According to DFT-r2SCAN, Cs2Nb3Sn5Br [P-3m1, no. 164] has a signed spin polarisation of the current (majority +, minority −) of 3 %, an ωp,min over all directions of 0.05 eV, a ħω_p (largest principal component) of 3.68 eV, a bulk resistivity times mean free path, ρ0λ of 34.5 10⁻¹⁶ Ω m², a ρλ along the best axis of 23.0 10⁻¹⁶ Ω m² and an rms Fermi velocity of 6.07 10⁵ m/s.
According to DFT-r2SCAN, Sc2HfNi2Ge3 [Cmcm, no. 63] has a signed spin polarisation of the current (majority +, minority −) of 0.0 %, an ωp,min over all directions of 2.72 eV, a ħω_p (largest principal component) of 2.90 eV, a bulk resistivity times mean free path, ρ0λ of 19.1 10⁻¹⁶ Ω m², a ρλ along the best axis of 16.3 10⁻¹⁶ Ω m² and a resistivity–mean free path product along the least favorable axis of 22.2 10⁻¹⁶ Ω m².
At the DFT-r2SCAN level, Sc3Zr2Si3 [P63/mcm] shows a signed spin polarisation of the current (majority +, minority −) of 0.0 %, an ωp,min over all directions of 2.50 eV, a ħω_p (largest principal component) of 3.26 eV, a bulk resistivity times mean free path, ρ0λ of 18.4 10⁻¹⁶ Ω m², a ρλ along the best axis of 13.8 10⁻¹⁶ Ω m² and a resistivity–mean free path product along the least favorable axis of 22.1 10⁻¹⁶ Ω m².
At the DFT-r2SCAN level, Hf3Mo3SiAs2 [P-62m] shows a signed spin polarisation of the current (majority +, minority −) of 0.0 %, an ωp,min over all directions of 1.86 eV, a ħω_p (largest principal component) of 3.53 eV, a bulk resistivity times mean free path, ρ0λ of 22.9 10⁻¹⁶ Ω m², a ρλ along the best axis of 11.7 10⁻¹⁶ Ω m² and a resistivity–mean free path product along the least favorable axis of 43.4 10⁻¹⁶ Ω m².
According to DFT-r2SCAN, NbFe2Ir5 [I4/mmm, no. 139] has a signed spin polarisation of the current (majority +, minority −) of 0.0 %, an ωp,min over all directions of 1.94 eV, a ħω_p (largest principal component) of 3.68 eV, a bulk resistivity times mean free path, ρ0λ of 17.0 10⁻¹⁶ Ω m², a ρλ along the best axis of 13.3 10⁻¹⁶ Ω m² and a resistivity–mean free path product along the least favorable axis of 39.2 10⁻¹⁶ Ω m².
According to DFT-r2SCAN, NbPS [Immm, no. 71] has a signed spin polarisation of the current (majority +, minority −) of 0.0 %.
At the r2SCAN+rVV10 level, Pt2Ag3 [P63/mmc, no. 194] shows a signed spin polarisation of the current (majority +, minority −) of 0.0 %, an rms Fermi velocity of 7.81 10⁵ m/s, an ωp,min over all directions of 5.90 eV, a bulk resistivity times mean free path, ρ0λ of 8.9 10⁻¹⁶ Ω m², a ρλ along the best axis of 7.6 10⁻¹⁶ Ω m² and a resistivity–mean free path product along the least favorable axis of 13.6 10⁻¹⁶ Ω m².
At the r2SCAN+rVV10 level, SrPdBi [Pnma] shows a signed spin polarisation of the current (majority +, minority −) of 0.0 %, an rms Fermi velocity of 4.36 10⁵ m/s, an ωp,min over all directions of 2.56 eV, a bulk resistivity times mean free path, ρ0λ of 21.6 10⁻¹⁶ Ω m², a ρλ along the best axis of 13.8 10⁻¹⁶ Ω m² and a resistivity–mean free path product along the least favorable axis of 33.6 10⁻¹⁶ Ω m².